Task: estimate the r2SCAN ΔSCF on r2SCAN+rVV10 geometries result for an Al atom (bonded to 3 Cl, and to 3 N of the surface) of intact adsorbed AlCl3 on AlN(0001), with NH2 on three in four of the top Al atoms and NH3 on the rest (coverage 1.00 per nm²) (remark: its lab check passed, but had no case like this; the slab has an unscreened polarization field; the slab's own field lowers the top's lines by roughly 0.55 eV against the substrate's; its calibration, in a metal, may not carry over).
Answer: aluminum 2p3/2 ionisation energy referred to the adsorbate-free surface's vacuum level after calibration against a single measured line 77.63 eV

Q: What does RPBE//rev-vdW-DF2 give for the Langmuir–Hinshelwood step cyclo[CCHCH(O)CHCH](a) + O(a) → cyclo[CCCH(O)CHCH](a) + OH(a) over Mo(321) (remark: not checked against measurements)?
A: The surface reaction energy ΔE, each adsorbate in its own cell is -0.31 eV.